compound  space group  theory  result
monoclinic Fe2 I8 K1 Tl1  C2/m  r²SCAN+U+rVV10  occupied Fe 3d band centre relative to the VBM -5.49 eV; occupation n_5p per I atom 5.4; occupied I 5p band centre relative to the VBM -1.39 eV
monoclinic Ag1 Hf1 Rb1 Se2 Te1  P2_1/m  r²SCAN+rVV10  occupied Te 5s band centre relative to the VBM -11.55 eV; occupation n_5p per Te atom 4.7; occupied Te 5p band centre relative to the VBM -2.87 eV; occupation n_4p per Se atom 4.7; occupied Se 4p band centre relative to the VBM -3.60 eV
tetragonal Br4 Cs2 Ge1 I2  I4/mmm  r²SCAN+rVV10  occupied I 5p band centre relative to the VBM -1.21 eV; occupation n_4p per Br atom 5.4; occupied Br 4p band centre relative to the VBM -1.89 eV
orthorhombic As2 Rb2 Sn1  Ibam  r²SCAN+rVV10  occupied As 4s band centre relative to the VBM -9.69 eV; occupation n_4p per As atom 4.1; occupied As 4p band centre relative to the VBM -1.53 eV
Na2PbTeSe  Cmcm  r²SCAN+rVV10  occupied Te 5p band centre relative to the VBM -1.92 eV; occupation n_4p per Se atom 4.8; occupied Se 4p band centre relative to the VBM -2.10 eV
orthorhombic Ag1 Ba1 La1 S3  Pnma  r²SCAN+rVV10  occupied La 4f band centre relative to the VBM -1.42 eV; occupation n_3p per S atom 5.0; occupied S 3p band centre relative to the VBM -2.20 eV
monoclinic Be1 Cs1 Pa1 Se4  P2_1/m  r²SCAN+rVV10  occupied Se 4p band centre relative to the VBM -2.37 eV
triclinic Ge1 Rb1 Te3  P-1  r²SCAN+rVV10  occupied Te 5s band centre relative to the VBM -10.56 eV; occupation n_5p per Te atom 4.4; occupied Te 5p band centre relative to the VBM -2.04 eV
cubic Cl6 In1 Na1 Rb2  Fm-3m  r²SCAN+rVV10  occupied Cl 3p band centre relative to the VBM -1.12 eV
monoclinic ordered SnSe0.5S1.5  Cm  r²SCAN+rVV10  occupied S 3p band centre relative to the VBM -2.12 eV
monoclinic Ba2 Ge1 Te5  Cm  r²SCAN+rVV10  occupied Te 5s band centre relative to the VBM -10.97 eV; occupation n_5p per Te atom 4.6; occupied Te 5p band centre relative to the VBM -2.44 eV
trigonal Pd1 Te2 Th1  P3m1  r²SCAN+rVV10  occupied Te 5s band centre relative to the VBM -11.00 eV; occupation n_5p per Te atom 4.3; occupied Te 5p band centre relative to the VBM -2.51 eV